compound	system	theory	remark	result
baddeleyite-type hafnium dioxide	La–Cu complex (La_Hf–Cu_i), -1 charge state, S = 1/2, symmetry close to C1	HSE06	this charge is never the stable one	total copper spin population 0.27 electrons; total hafnium spin population 0.36 electrons; total lanthanum spin population 0.00 electrons; total oxygen spin population 0.37 electrons
diamond-cubic germanium	substitutional Cu atom (CuGe), experimental lattice parameters, q = -2, S = 1/2, approximately Cs symmetry	HSE06	probably depends on the cell's size; sensitive to the k-mesh	total copper spin population 0.17 electrons; total germanium spin population 0.83 electrons
wurtzite zinc(II) oxide	Cu–In complex (CuZn–InZn), +1 charge state, S = 1/2, symmetry close to C1	DD-PBE0 on HSE06 geometries	-	total copper spin population 0.78 electrons; total indium spin population 0.00 electrons; total oxygen spin population 0.21 electrons; total zinc spin population 0.01 electrons